Al₂SrBa₂N₄ (Pnna); r2SCAN; calculated lowest direct bandgap: 2.49 eV